crystal & space group & case & functional & remark & total magnetic moment per atom [Bohr magnetons per atom] \\
\hline
Co-Ni-Al compound Co$_{2}$NiAl & R3m & (11-20) facet, t$_{film}$ = 3.8 Å & GGA-PBEsol & - & 0.81 \\
manganese iron germanide MnFeGe & Pnma & (001) facet, t$_{film}$ = 11.2 Å & HSE06 hybrid DFT & - & 2.01 \\
samarium titanium germanide SmTiGe & I4/mmm & - & GGA-PBEsol & - & 2.23 \\
cesium indium chromium iodide Cs$_{2}$InCrI$_{6}$ & Fm-3m & (110) facet, t$_{film}$ = 8.3 Å & HISS & not the ground state & 0.30 \\
Fe5Sn3 & Cmmm & - & r2SCAN meta-GGA & - & 1.43 \\
W4MnCr7Ge2Si2 & Fmm2 & - & HSEsol & - & 0.77 \\
hafnium zirconium vanadium nitride HfZr$_{3}$VN$_{5}$ & I4mm & (110) facet, t$_{film}$ = 9.0 Å & r2SCAN meta-GGA & not the ground state & 0.24 \\
ordered MnP$_{0.25}$Sb$_{0.75}$ & Pm & - & r2SCAN meta-GGA & doubtful: it relaxed to a cell whose proportions differ from the given one's by over 8% & 1.84 \\
tantalum chromium gallium carbide TaCrGaC & P-3m1 & (11-20) facet, t$_{film}$ = 4.5 Å & r2SCAN meta-GGA & doubtful: the cell's symmetry or starting geometry may have kept it from a lower structure & 0.19 \\
elpasolite Rb$_{2}$NaCrF$_{6}$ & - & (110) facet, t$_{film}$ = 11.9 Å & DFT-LDA & - & 0.30 \\
Co-Pd compound Co$_{2}$Pd$_{3}$ & R-3m & - & GGA-PBEsol & - & 0.88 \\
MnIr2Al4 & - & (0001) film, about 13 Å thick (on the ordered crystal's own axes), with Ga for the outermost Al & GGA-PBEsol & - & 0.45 \\
Ir-Rh compound IrRh$_{3}$ & - & (111)-cut slab, ca. 11 Å thick, outermost iridium exchanged for cobalt & DFT-LDA & - & 0.22 \\
calcium ruthenium oxide CaRuO$_{3}$ & Pnma & - & HSE06 hybrid DFT & - & 0.40 \\
Sc-Mn-Rh compound Sc$_{2}$MnRh$_{3}$ & Cmmm & (010) facet, t$_{film}$ = 13.1 Å & GGA-PBEsol & - & 0.72 \\
Hf-Mn-Ir compound Hf$_{3}$MnIr$_{2}$ & P4/mmm & (110) facet, t$_{film}$ = 9.2 Å & HSE03 & - & 0.30 \\
Pt-Ni compound Pt$_{5}$Ni$_{4}$ & C2/m & (100) facet, t$_{film}$ = 8.0 Å & r2SCAN meta-GGA & - & 0.61 \\
silver manganese chromium sulfide Ag$_{2}$MnCr$_{2}$S$_{6}$ & C2/m & (010) facet, t$_{film}$ = 10.2 Å & HLE16 & - & 0.82 \\
Mn4Co3Ni & I4/mmm & (100) surface, 8.0 Å film & GGA-PBEsol & - & 1.97 \\
Ru-Co-Ni-Al compound RuCo$_{2}$Ni$_{2}$Al$_{5}$ & Amm2 & - & SOGGA & - & 0.03 \\
iron silicide Fe$_{10}$Si & - & (100)-cut slab, ca. 10 Å thick, outermost iron exchanged for ruthenium & GGA-PBEsol & - & 1.96 \\
Fe-Pt-Cu compound FePt$_{3}$Cu$_{2}$ & Cmmm & - & GGA-PBEsol & - & 0.66 \\
yttrium iron silicide YFe$_{4}$Si$_{2}$ & P4$_{2}$/mnm & (100) facet, t$_{film}$ = 3.5 Å & r2SCAN meta-GGA & - & 1.59 \\
yttrium nickel oxide YNiO$_{3}$ & Pnma & (001) facet, t$_{film}$ = 5.1 Å & r2SCAN meta-GGA & - & 0.20 \\
Co$_{2}$NiPd$_{2}$Pt$_{5}$Cu$_{6}$ & P1 & - & HSE06 hybrid DFT & - & 0.40 \\
Ir-Co-Ni compound IrCo$_{5}$Ni & I4mm & (100) facet, t$_{film}$ = 6.3 Å & GGA-PBEsol & - & 1.36 \\
Fe3PtNi2 & Cmmm & (100) surface, 5.4 Å film & DFT-LDA & - & 1.72 \\
CoAl$_{2}$TeO$_{8}$ & Cmmm & (100) facet, t$_{film}$ = 9.2 Å & HSE06 hybrid DFT & - & 0.08 \\
plutonium ruthenium silicide PuRu$_{2}$Si$_{2}$ & I4/mmm & (100) facet, t$_{film}$ = 4.1 Å & HSE06 hybrid DFT & - & 0.90 \\
Mg-Ho-Sn compound MgHoSn & I4/mmm & - & GGA-PBEsol & - & 1.23 \\
Sc-Co compound ScCo & Pm-3m & (110) facet, t$_{film}$ = 13.0 Å & DFT-LDA & - & 0.02 \\
Cr$_{4}$Cu$_{2}$CN & Pmm2 & - & DFT-LDA & - & 0.00 \\